DFT results

crystal  space group  system  functional  remark  result
(0 0 1)-oriented AuIn surface  Cmcm  film thickness 12.8 Å  PET-OMat-S (machine-learned potential)  -  E_surf 0.62 J/m²
TiNb3C3  R3m  neutral point defect V_C (site 2 of 3), 28-atom simulation cell  r2SCAN+SOC  -  density of states N(E) averaged over approximately E_F ± 0.4 eV 0.451 states/eV per atom
(0 1 0)-oriented MoRu3Ni2 surface  Amm2  film thickness 8.0 Å  DFT (PBEsol)  -  average nearest-neighbor distance 2.486 angstrom; height difference between the highest and lowest nuclei in the film 6.500 angstrom; minimum interatomic distance 2.389 angstrom
Ni2Ge3O8  C2/m  -  DFT (PBEsol)  -  largest atomic spin magnetic moment 1.556 Bohr magnetons
Nb4VMo3Cr16  P-43m  -  r2SCAN meta-GGA  doubtful: the reference from which the result counts may be unsound  E_f 0.23 eV per atom
Hf2Zr2N3  C2/m  -  PET-MAD-S 1.6 (machine-learned potential)  -  min. optical phonon freq. at Γ (imag. as negative) 119.4 1/cm
Sc3ZnGa3Ge2  P-62m  -  r2SCAN meta-GGA  -  cell length a 6.832 angstrom; lattice constant c 3.910 angstrom; density 5.827 g/cc; average nearest-neighbor distance 2.638 angstrom; minimum interatomic distance 2.595 angstrom
K2OsBr6 (potassium hexabromoosmate(IV))  C2/m  (1 1 0) surface plane, film thickness 11.7 Å  PET-OMat-S (machine-learned potential)  -  E_surf 0.04 J/m²